Within DD-r2SCAN + one-dimensional multiphonon theory with HSE06 coupling, W_In in InP (net spin 2 μB at charge +1 and 1 μB at charge 0) (remark: from an extrapolated curve; other routes probably dominate; such values missed their lab check badly, and real capture can be far faster) is found to have a direct multiphonon-emission cross section for conduction-band electron capture at 300 K, q = +1 of 1.7e-20 cm².
An O atom (neighbours In at 2.11 Å (which has 6 O), Zn at 2.14 Å (5 O), In at 2.15 Å (5 O), In at 2.20 Å (6 O)) in amorphous ternary oxide containing indium and zinc in a mole ratio of 5 to 1 (defect-free, quenched sample 4, 1 eV broadening, energy scale calibrated to ZnO's measured peak) was studied in r2SCAN with a full core hole (remark: such values missed their lab check; a learned potential made the glass), where its oxygen K-edge photoabsorption onset (defined by σ reaching 0.25 Mb) equals 531.82 eV, its centre of gravity of the oxygen K-edge X-ray absorption spectrum over 528–548 eV equals 538.29 eV, its O K-edge XANES peak energy (peak 1 of 2) equals 533.6 eV and its energy position of oxygen K-edge XANES peak 2 of 2 equals 537.7 eV.
Within LAK ΔSCF on r2SCAN geometries, an O atom (neighbours In at 2.15 Å (which has 6 O), In at 2.17 Å (5 O), In at 2.28 Å (6 O), In at 2.37 Å (5 O); 2.5 Å from the defect) at an O vacancy (charge +2; the missing O was bonded to 3 In; nearest metals In at 2.3 Å, In at 2.7 Å, In at 2.8 Å, Zn at 2.9 Å and Zn at 3.0 Å) in amorphous ternary oxide containing indium and zinc in a mole ratio of 2 to 1 (remark: not checked against measurements; a learned potential made the glass; includes a lasting rearrangement of the glass; without the cell's charged background, about 0.2 eV higher per unit of positive charge) is found to have an oxygen 1s core-level binding energy minus its mean value in the film without defects of -0.05 eV.
Within r2SCAN+rVV10//rev-vdW-DF2, the reaction Al(Me-amd)I* → Al(Me-amd)* + I* on Al-terminated NiAl(100) (Me-amd: N,N'-dimethylacetamidinate) (remark: the same calculation in rev-vdW-DF2 missed its lab check) is found to have an intrinsic activation energy of the surface step, from the adsorbed reactant of 0.52 eV.
The In_Hf–Sn_Hf pair in monoclinic HfO2 in #14 (charge 0, spin 1/2, about C1 symmetry, nucleus: O with 3 Hf at 2.04 to 2.19 Å, 2.68 Å from the atom with the most spin) was studied in DD-PBE0 on HSE06 geometries (remark: a lower, rearranged state exists), where its ¹⁷O Fermi contact term equals -11.6 MHz, its electron–nuclear dipolar coupling constant T for ¹⁷O (A∥ = A_iso + 2T) equals -11.3 MHz and its Voronoi spin population of the atom equals 0.065 electrons.
An H atom (neighbours In at 1.95 Å (which has 5 O), In at 2.07 Å (5 O); nearest O at 2.81 and 2.94 Å) at an O vacancy holding one H (charge -1; as H on metal; the missing O was bonded to 3 In; nearest metals In at 2.1 Å, In at 2.2 Å, In at 2.3 Å, Zn at 3.1 Å and Zn at 3.2 Å) in amorphous ternary oxide containing indium and zinc in a mole ratio of 1 to 1 was studied in LAK on r2SCAN geometries (remark: such values missed their lab check, which had only other elements; a learned potential made the glass; it may ionize in a larger cell; metals trap two of the electrons, and in HSE06 such forms are almost never as stable as charge +1), where its NQCC C_Q for ²H equals 0.052 MHz and its η (EFG) equals 0.08.
Within r²SCAN, an O atom (bonded to 3 In and 1 Ga at 1.87 to 2.41 Å) in amorphous In-Ga-Zn-O (In:Ga:Zn = 2:3:1) (defect-free, quenched sample 5) (remark: such values missed their lab check; a learned potential made the glass) is found to have a ¹⁷O NMR quadrupolar coupling parameter C_Q of 3.91 MHz and a η (EFG) of 0.14.
SiH3N(CH3)2(ads) → SiH2N(CH3)2(ads) + H(ads) on Mo3Si(110) (Si termination, Br precoverage 7.4 nm⁻²) (1.35 nm² cell) was studied in rev-vdW-DF2 (remark: getting through the layer probably has a higher barrier), where its silicon-hydrogen distance in the activated complex (bond being broken) equals 2.39 Å, its ν_imag of the transition state (magnitude, slab frozen) equals 362 cm^-1, its net charge on the adsorbate at the saddle point (Bader partitioning) equals -0.63 e and its zero-point vibrational energy correction to the forward reaction barrier equals 0.00 eV.
Within r²SCAN, Bi at the coincidence interface of Cu(001) with TiN(001) (substituting on the most compressed Cu site, one solute atom per 0.83 nm², matched at 13:9 surface cells, rotated by 33.7°, TiN strained by 1.5% and 1.5%) (remark: not checked against measurements; an idealized interface, with no sites tried inside the TiN) is found to have a segregation energy from substitutional solution in bulk copper (negative when the solute is bound) of -0.70 eV.
SiH3SiH2SiH2 on NiSi(111) with mixed Ni/Si termination and a dmap precoverage of 1.9 per nm² (1.54 nm² cell, dmap: 1-dimethylamino-2-propoxide) was studied in RPBE//rev-vdW-DF2 (remark: the same calculation in rev-vdW-DF2 missed its lab check on clean surfaces; the layer has a lower arrangement that the search missed), where its E_f (vs. SiH4(g), H2(g)) equals -0.59 eV.
One Ne atom in vitreous MgAl2O4 (at one cell's bottleneck, in a ring of 2 Al, 2 Mg and 4 O atoms, centred 1.86 Å from the nearest atom of the undisturbed glass, closest contact Ne to Al 2.13 Å) was studied in r2SCAN+rVV10 (remark: not checked against measurements; a learned potential made the glass), where its E_TS − E_gas for permeation (TS: highest point of the easiest path through the glass, gas: free-gas reference state) equals 2.28 eV, its percolation barrier for diffusion through the glass, measured from the deepest site equals 2.26 eV and its zero-point energy (ZPE) correction to the energy barrier for permeation equals 0.05 eV.
Within r2SCAN+rVV10//rev-vdW-DF2, *BHF → *BH + *F over Pt(111) (remark: not checked against measurements) is found to have an energy change of the surface reaction, each species adsorbed on its own of 0.90 eV.
Within RPBE//r2SCAN+rVV10, initially bare α-Al2O3(0001), after replacing 7.3 O per nm² by S (1.37 nm² cell) (remark: a rebuilt layer, which a real surface needn't reach) is found to have a vacuum-level shift ΔE_vac from the unmodified surface, with the slab-interior potential as reference of 1.62 eV.
C2H4* → CH2CH* + H* on the Al-terminated D0₂₃ ZrAl3(110) surface was studied in harmonic transition-state theory on optB88-vdW//rev-vdW-DF2 (remark: the same calculation in rev-vdW-DF2 missed its lab check on barriers), where its log10 of the forward rate constant in s⁻¹ at 200 °C equals 0.5, its log10 of the forward rate constant in s⁻¹ at 300 °C equals 2.7, its log10 of the forward rate constant in s⁻¹ at 400 °C equals 4.2, its log10 k_b (s⁻¹ per site, unit coverages) at 300 °C equals 4.3 and its log10 of the reaction probability per incident gas molecule at 300 °C equals -4.8.
Within HSE06, the Be_Ga–V_As pair in GaAs (charge +1, spin 1/2, about Cs symmetry, nucleus: Ga with 4 As at 2.45 to 2.47 Å, 4.04 Å from the atom with the most spin) (remark: this charge is never the stable one; the isotropic part lacks core polarization) is found to have a smallest-magnitude principal value of the ⁶⁹Ga hyperfine tensor of 61.0 MHz, an intermediate-magnitude principal value of the ⁶⁹Ga hyperfine tensor of 62.4 MHz and a largest-magnitude principal value of the ⁶⁹Ga hyperfine tensor of 76.2 MHz.
Cl_i in hexagonal Ti5Si3 in #193 (most stable site, Cl next to 6 Ti) was studied in r²SCAN, where its lowest of the three local vibrational mode energies of Cl (host atoms fixed) equals 36 meV, its Cl vibrational energy ħω (middle of three modes, frozen host lattice) equals 38 meV and its energy of the highest of the three local vibrational modes of Cl in a frozen host lattice equals 38 meV.
Within PBEsol ΔSCF on r2SCAN+rVV10 geometries, a surface Mo atom (bonded to 10 Mo, and to O of the adsorbate; 0.1 Å above the adsorbate-free surface's top heavy atom; one of 2 alike) beside intact adsorbed SO2 on bare (110)-oriented molybdenum surface (coverage 0.89 per nm²) (remark: at best metastable, as a reacted form is lower) is found to have a Mo 3d5/2 BE (vs. E_F, one-point calibration to experiment) of 227.87 eV and a Mo 3d5/2 BE shift from the substrate signal of -0.03 eV.
Within ωB97M-V//ωB97X-D3(BJ), the gas-phase abstraction SiCl(CH3)3 + CF3 → SiCl(CH2)(CH3)2 + CHF3 is found to have a κ_Eckart (highest TS, 100 °C) of 9.8, a κ_Eckart (highest TS, 200 °C) of 4, a κ_Eckart (highest TS, 300 °C) of 2.6 and a κ_Eckart (highest TS, 400 °C) of 2.
the reactant complex of the gas-phase abstraction Sb(N(CH3)2)3 + O → Sb(CH3NCH2)(N(CH3)2)2 + OH (triplet) was studied in ωB97M-V//ωB97X-D3(BJ) (remark: not checked against measurements), where its relative enthalpy ΔH at 298 K (isolated reactants taken as zero) equals -142.0 kJ mol⁻¹.
Na_Sn in rutile SnO2 (charge -3) was studied in r2SCAN + T-matrix (remark: not checked against measurements; the defect's scattering is probably a little low; a charged defect's resonance can depend on the cell's size; the change in the bonds probably reaches beyond the atoms calculated), where its lowest resonant phonon-scattering frequency, sharp or broad, from the scattering phase shifts equals 3.0 THz.
the aqueous cleavage of the Si-C bond of SiF3-C2H5 (a cluster model of a low-k film, as made or after a plasma) by water (3 further explicit waters, in pure water, associative path) was studied in ωB97M-V/C-PCM//B3LYP-D4 (remark: this method missed its lab check), where its ΔG‡ at 25 °C (maximum rise in G from the reactants or any prior minimum) equals 156.5 kJ mol⁻¹ and its log10 of the Eyring rate constant per bond (s⁻¹) in pure water at 25 °C equals -14.6.
Co3 supported on trimethylsilylated α-cristobalite SiO2(101) with OSiMe3 and OH surface densities of 2.4 and 2.4 nm⁻², respectively (unreacted with the surface) was studied in PBEsol (remark: the same calculation in r2SCAN+rVV10 missed its lab check; may include a change of the surface itself; an atom lies within the surface; rests on an intact structure that is metastable against reacting with the surface; the flat form isn't level), where its energy of the non-flat (heaped or upright) geometry referenced to the flat-lying geometry equals -0.04 eV.
Within DD-PBE0 on HSE06 geometries, Ni on Si's site in Si2N2O in Cmc21 (charge -2, spin 1, about C1 symmetry, nucleus: Si with 1 O at 1.64 Å and 3 N at 1.65 to 1.76 Å, 3.16 Å from the atom with the most spin) is found to have a Voronoi spin population of the atom of 0.004 electrons.
Within r²SCAN, the Sc_Al–Ti_Al pair in AlN (in its lowest form at each charge) (remark: not checked against measurements) is found to have a minimum principal component of the elastic dipole tensor for q = 0 (positive = expansive) of 8.0 eV, a median of the three elastic dipole tensor eigenvalues for the defect with charge 0 (positive when the crystal tends to expand) of 18.2 eV and a maximum eigenvalue of the elastic dipole tensor P_ij for q = 0 (positive = expansive) of 19.9 eV.
the reaction Al(N(CH3)2)3* → Al(N(CH3)2)2* + N(CH3)2* on Al/Sc-terminated Al3Sc(111) precovered with 2.0 acac per nm² (2.03 nm² cell, acac: acetylacetonate) was studied in r2SCAN+rVV10//rev-vdW-DF2 (remark: the same calculation in rev-vdW-DF2 missed its lab check on clean surfaces' barriers; the layer rearranges into a higher form than its reference, and a lower one may exist), where its intrinsic activation energy of the surface step, from the adsorbed reactant equals 0.79 eV.
An O atom (bonded to 3 Ga at 1.84 to 1.88 Å) in amorphous In-Ga-Zn oxide (In:Ga:Zn = 3:2:1) (defect-free, quenched sample 6) was studied in r²SCAN (remark: such values missed their lab check; a learned potential made the glass), where its ¹⁷O NMR quadrupolar coupling parameter C_Q equals 6.23 MHz and its η (EFG) equals 0.26.
The reaction Si-C + HCl → Si-Cl + H-C of one molecule with one Si-C bond in hydrogenated amorphous silicon carbide (SiC:H) with 42% H (modelled as Si40C44H60) (at one 1.89 Å bond picked for a low product, with the attacked Si bonded to 4 C, and the leaving C to 1 H and 3 Si at angles of 84°, 113° and 116° to the bond) was studied in r2SCAN+rVV10 (remark: not checked against measurements; the glass is a bond-switching model), where its energy of the pre-reaction complex relative to the gas-phase molecule and the bare glass equals 0.05 eV.
tetragonal IrO2 in #136 (rutile-type structure, in tension along [001], other stresses relaxed) was studied in r²SCAN (remark: run without spin, though a magnetic state lies lower at the highest stress; past the first instability in r2SCAN), where its lateral strain ε_lat parallel to [100] at 15% axial extension equals -3.1 %, its lateral strain ε_lat parallel to [100] at 17.5% axial extension equals -3.5 % and its lateral strain ε_lat parallel to [100] at 20% axial extension equals -3.9 %.
Within r2SCAN+rVV10, the band of the bend of CH bonded to two C and Cu (mixed with the bend of CH bonded to two C; the 2nd highest in wavenumber of 8 such; one mode per cell) at the reacting site after the step RuCp2 → Ru(C5H5)* + C5H5* on Cu(111) with no preadsorbed species (0.9 nm² cell) (remark: not checked against measurements; the product may have lower forms) is found to have an I_IR per cell (E ⊥ surface) of 0.0 km/mol.
a normally bonded Si-Si pair close to the interface in SiO2-on-Si(001) model 2 (1.9 Å into the Si from interface 1, total charge 0, reaction: Si-Si + NH3 → Si-NH2 + H-Si) was studied in r2SCAN+rVV10 (remark: one path at one site in one model; an end point may not be fully relaxed; more than one step, with one saddle converged; the path dips below its start; not checked against measurements), where its forward reaction barrier equals 1.91 eV.
Zn interstitial in a-SiBCN with 8% H (charge +2, mean over cells' lowest sites) was studied in r²SCAN (remark: the glass is a bond-switching model; charge or spin leaves the guest in some cells; the guest binds to a flaw of the glass in some cells), where its Bader charge of Zn equals 1.17 e and its net spin moment equals 0.0 μ_B.
An O atom (bonded to 3 In; 3.64 Å from the defect) at an O vacancy holding one H (charge -1; as H on metal; the missing O was bonded to 4 In; nearest metals In at 1.8 Å, In at 2.1 Å, In at 2.5 Å, In at 2.5 Å and Ga at 3.4 Å) in amorphous In-Ga-Zn-O (In:Ga:Zn = 4:1:1) was studied in LAK on r2SCAN geometries (remark: such values missed their lab check; a learned potential made the glass; it may ionize in a larger cell; metals trap two of the electrons, and in HSE06 such forms are almost never as stable as charge +1; the sign means little, as η is near 1), where its ¹⁷O NMR quadrupolar coupling parameter C_Q equals 2.56 MHz.